clean TiN(100) surface, reaction Mo(NMe2)4 → C8H23MoN4* + H* (by C-H scission, on the surface's metal atoms; Mo(NMe2)4 = tetrakis(dimethylamido)molybdenum) at a full inhibitor layer of aniline (bound by aniline → C6H6N* + ½ H2; 4.5 per nm²), less one molecule per cell,, 1.78 nm² periodic slab model by optB88-vdW//r2SCAN+rVV10 (remark: not checked against measurements; from a constrained structure, not a true saddle) -> transition-state energy relative to the separated reactants 0.77 eV, E_a from the adsorbed state 1.84 eV, transition-state destabilization by the inhibitor (positive if raised), inhibited minus uninhibited surface at their respective best sites 3.44 eV
O interstitial in amorphous In-Ga-Zn-O (In:Ga:Zn = 3:2:1), at a site where it rests at charge 0 as a peroxide ion, with O bonded to In at 2.14 Å, In at 2.14 Å, and O bonded to Zn at 1.96 Å, In at 2.24 Å, Zn at 2.30 Å by HISS (remark: a learned potential made the glass; not checked against measurements, and a related check on crystals missed; a single hole may be bound too weakly; one site in one model) -> (−1/0) acceptor level below the conduction band 1.47 eV, (−2/−1) double acceptor level below the conduction band 1.53 eV, (−1/0) acceptor level above the valence band 1.91 eV, (−2/−1) double acceptor level above the valence band 1.85 eV
a 5-layer stack of MoS2 in AbA BcB CaC BcB CaC stacking, sites lettered from the bottom, anions in capitals by optB86b-vdW (remark: not checked against measurements) -> valence band edge referenced to the upper vacuum level -5.529 eV, CB edge position vs. top vacuum level -4.557 eV
amorphous In-Ga oxide (In:Ga = 3:1), O atom (bonded to 2 In and 1 Ga; 3.94 Å from the defect) at an O vacancy (charge 0; the missing O was bonded to 1 In and 2 Ga; nearest metals Ga at 2.0 Å, In at 2.0 Å, Ga at 2.7 Å, Ga at 3.2 Å and In at 3.5 Å) by HSE06 on r2SCAN geometries (remark: such values missed their lab check; a learned potential made the glass) -> ¹⁷O C_Q 5.99 MHz